DFT results

## clean TiN(100), reaction C4H7O2* → C4H7O* + O* at a full inhibitor layer of butanoic acid (bound by nPrCOOH → C4H7O2* + ½ H2; 5.6 per nm²), 1.78 nm² cell
transition-state theory on optB88-vdW//r2SCAN+rVV10 results
remark: r2SCAN+rVV10 missed its lab check on layers' densities and losses; with estimated vibrations
common logarithm of the forward-reaction rate coefficient in s⁻¹ at 250 °C: -8.2

## HfO$_{2}$($\bar{1}$11) (monoclinic, hydroxylated, terminal OH 2.3/nm², bridging OH 2.3/nm²), inhibitor layer of aniline (bound by aniline + OH* → C6H6N* + H2O), 1.31 nm² cell
rev-vdW-DF2//r2SCAN+rVV10 results
remark: r2SCAN+rVV10 missed its lab check on layers' densities and losses; the full layer is unfavourable at 200 °C and 100 Pa
saturation coverage, until sites run out or further molecules gain over 0.5 eV less than the first: 4.6 molecules per nm²

## OH-terminated amorphous SiO$_{2}$ (4.1 OH nm⁻²), reaction O-H* + HfCp(NMe2)3 → O-Hf(C5H5)(NMe2)2* + HNMe2 (HfCp(NMe2)3 = (cyclopentadienyl)tris(dimethylamido)hafnium) at a full inhibitor layer of (dimethylamino)dimethyl(octyl)silane (bound by SiMe2(nOct)(NMe2) + H* → SiC10H23* + C2H7N; 2.8 per nm²), 1.45 nm² cell
optB88-vdW//r2SCAN+rVV10 results
remark: not checked against measurements; from a constrained structure, not a true saddle; one patch of a glass that a learned potential made; the slab has a lower form
transition-state level, with the zero of energy at the separated reactants: 3.50 eV
activation energy from the adsorbed state: 4.94 eV
transition-state energy difference between the inhibited and uninhibited surfaces (inhibited − uninhibited, each at its best site): 5.40 eV

## bare Ru(0001), inhibitor layer of benzenethiol (bound by PhSH → C6H5S* + ½ H2), 1.57 nm² cell, 0.6 molecules per nm²
r2SCAN+rVV10 results
mean interatomic distance of the S-Ru bonds to the surface: 2.52 Å
mean interatomic distance of the C-Ru bonds to the surface: 2.29 Å
mean net Bader charge of the largest adsorbed fragment per molecule: -0.70 e
change in cell dipole moment relative to the uninhibited surface, positive with the positive end outward: 0.50 e Å